First-principles data

RPBE run on Nb_1 on clean NiAl(110), unreacted with the surface (remark: the same calculation in r2SCAN+rVV10 missed its lab check) finished: atomic binding energy to the surface, referenced to the atom in vacuum (positive if bound) = 3.92 eV
PBEsol run on Pt_1 on clean InP(110), including any reaction with the surface (remark: the same calculation in r2SCAN+rVV10 missed its lab check; an atom lies within the surface; it reacts with the surface, and a lower structure may well be missing; the program warned about an electronic state) finished: atomic binding energy to the surface, referenced to the atom in vacuum (positive if bound) = 6.21 eV
PBEsol run on single Ag adatom on bare C54-TiSi2(001), including any reaction with the surface (remark: the same calculation in r2SCAN+rVV10 missed its lab check; may include a change of the surface itself; it reacts with the surface, and a lower structure may well be missing; the thin slab distorts; the surface is metastable, as it has a lower form) finished: atomic binding energy to the surface, referenced to the atom in vacuum (positive if bound) = 3.03 eV
PBEsol run on Fe adatom/4H-SiC(0001):H (one H on each outermost Si), including any reaction with the surface (remark: the same calculation in r2SCAN+rVV10 missed its lab check; it reacts with the surface, and a lower structure may well be missing) finished: atomic binding energy to the surface, referenced to the atom in vacuum (positive if bound) = 2.99 eV